DFT results

polar orthorhombic (Pca21) ZrO2 with Al on 6.25% of the cation sites and W on 3.12% of the cation sites, stress-free, one quasi-random Zr29Al2WO64 cell; r²SCAN+rVV10; effective CN of Al 5.4; mean bond distance of Al to its bonded neighbours 1.946 Å
zinc blende Al0.75Sc0.25N with C on 2.08% of the anion sites and O on 2.08% of the anion sites, stress-free, one quasi-random Al36Sc12CN46O cell; r²SCAN+rVV10; effective CN of Al 4.0; mean bond distance of Al to its bonded neighbours 1.908 Å; effective CN of Sc 4.0; mean bond distance of Sc to its bonded neighbours 2.066 Å; effective CN of N 3.9; mean bond distance of N to its bonded neighbours 1.934 Å
layered hexagonal (held flat) Al0.75Sc0.25N with Hf on 6.25% of the cation sites and compensating vacancies on 2.08% of the cation sites, clamped to the wurtzite phase's (0001) plane at 0% biaxial strain, one quasi-random Al32Sc12Hf3N48 cell; r²SCAN+rVV10; effective CN of Al 3.6; mean bond distance of Al to its bonded neighbours 1.865 Å; effective CN of Sc 4.4; mean bond distance of Sc to its bonded neighbours 2.052 Å; effective CN of Hf 4.5; mean bond distance of Hf to its bonded neighbours 2.038 Å
non-polar orthorhombic (Pbcn) HfO2 with Al on 3.12% of the cation sites and P on 3.12% of the cation sites, stress-free, one quasi-random Hf30AlPO64 cell; r²SCAN+rVV10; effective CN of Al 5.9; mean bond distance of Al to its bonded neighbours 1.941 Å; effective CN of Hf 5.8; mean bond distance of Hf to its bonded neighbours 2.077 Å; effective CN of P 5.7; mean bond distance of P to its bonded neighbours 1.745 Å
rock salt AlN with Mg on 25% of the cation sites and Sn on 25% of the cation sites, stress-free, one quasi-random Al24Mg12Sn12N48 cell; r²SCAN+rVV10; effective CN of Al 5.7; mean bond distance of Al to its bonded neighbours 2.069 Å; effective CN of Sn 5.9; mean bond distance of Sn to its bonded neighbours 2.152 Å; effective CN of Mg 5.8; mean bond distance of Mg to its bonded neighbours 2.184 Å